At the HSE06 level, Ga on As's site next to O on As's site in zinc-blende GaAs in F-43m (charge 0, spin 1/2, about C1 symmetry, nucleus: As with 4 Ga at 2.45 to 2.50 Å, 4.04 Å from the atom with the most spin) (remark: the isotropic part lacks core polarization; in a test radical the isotropic part was over 25% off the all-electron value) shows an isotropic ⁷⁵As hyperfine coupling a of 68.9 MHz and an axial ⁷⁵As hyperfine coupling b (A∥ = a + 2b) of 21.7 MHz.